- CdGaMgTi (Pmmm), -0.5% biaxial strain in the (010) plane: PBEsol mean atomic volume 17.3 Å^3/atom